First-principles data

formula	system	theory	remark	result
Al-terminated Ni₂Al₃(101̄1) slab with adsorbed Me-amd	1.21 nm² cell, Me-amd: N,N'-dimethylacetamidinate	rev-vdW-DF2	not checked against measurements	average formation energy per adsorbate at a coverage of 0.8 nm⁻², relative to gas-phase CH₄, NH₃ and H₂ 1.85 eV; average formation energy per adsorbate at a coverage of 1.7 nm⁻², relative to gas-phase CH₄, NH₃ and H₂ 1.88 eV; average formation energy per adsorbate at a coverage of 2.5 nm⁻², relative to gas-phase CH₄, NH₃ and H₂ 1.97 eV; average formation energy per adsorbate at a coverage of 3.3 nm⁻², relative to gas-phase CH₄, NH₃ and H₂ 2.23 eV; average formation energy per adsorbate at a coverage of 4.1 nm⁻², relative to gas-phase CH₄, NH₃ and H₂ 2.84 eV
an adlayer of NH2 on Al-terminated D023-ZrAl3(110)	1.47 nm² cell	RPBE//rev-vdW-DF2	not checked against measurements	adsorbate formation energy averaged over the layer, 0.7 nm⁻², with chemical potentials set by NH₃(g) and H₂(g) -1.15 eV; adsorbate formation energy averaged over the layer, 2.0 nm⁻², with chemical potentials set by NH₃(g) and H₂(g) -1.12 eV; adsorbate formation energy averaged over the layer, 4.1 nm⁻², with chemical potentials set by NH₃(g) and H₂(g) -0.80 eV; adsorbate formation energy averaged over the layer, 6.1 nm⁻², with chemical potentials set by NH₃(g) and H₂(g) -0.59 eV
layer of atomically adsorbed P on θ-CuAl₂(101) terminated by both Al and Cu	1.41 nm² surface supercell	RPBE//rev-vdW-DF2	not checked against measurements; the surface itself rearranges	adsorbate formation energy averaged over the layer, 6.4 nm⁻², with chemical potentials set by PH₃(g) and H₂(g) -0.48 eV; adsorbate formation energy averaged over the layer, 8.5 nm⁻², with chemical potentials set by PH₃(g) and H₂(g) -0.34 eV
an adlayer of IrCp on Ir(100)	1.86 nm² cell	RPBE//rev-vdW-DF2	not checked against measurements	E_f per adsorbate at 3.8 nm⁻² (average, referenced to Ir(s), CH₄(g) and H₂(g)) 6.14 eV; E_f per adsorbate at 4.3 nm⁻² (average, referenced to Ir(s), CH₄(g) and H₂(g)) 6.57 eV; E_f per adsorbate at 4.8 nm⁻² (average, referenced to Ir(s), CH₄(g) and H₂(g)) 6.80 eV
adsorbed N(CH₃)₂ on the Al/Ru-terminated (110) surface of RuAl	1.01 nm² surface supercell	r2SCAN+rVV10//rev-vdW-DF2	not checked against measurements; the slab's lower magnetic state isn't used	average formation energy per adsorbate at a coverage of 1.0 nm⁻², relative to gas-phase CH₄, NH₃ and H₂ 1.42 eV; average formation energy per adsorbate at a coverage of 2.0 nm⁻², relative to gas-phase CH₄, NH₃ and H₂ 1.45 eV; average formation energy per adsorbate at a coverage of 3.0 nm⁻², relative to gas-phase CH₄, NH₃ and H₂ 1.45 eV; average formation energy per adsorbate at a coverage of 3.9 nm⁻², relative to gas-phase CH₄, NH₃ and H₂ 1.44 eV; average formation energy per adsorbate at a coverage of 4.9 nm⁻², relative to gas-phase CH₄, NH₃ and H₂ 1.58 eV; average formation energy per adsorbate at a coverage of 5.9 nm⁻², relative to gas-phase CH₄, NH₃ and H₂ 1.89 eV
layer of adsorbed NH on the Al/Cu-terminated (001) facet of η2-CuAl (lattice axes ordered b < c < a)	1.23 nm² surface supercell	optB88-vdW//rev-vdW-DF2	not checked against measurements; the surface itself rearranges	adsorbate formation energy averaged over the layer, 8.1 nm⁻², with chemical potentials set by NH₃(g) and H₂(g) -0.86 eV; adsorbate formation energy averaged over the layer, 9.7 nm⁻², with chemical potentials set by NH₃(g) and H₂(g) -0.83 eV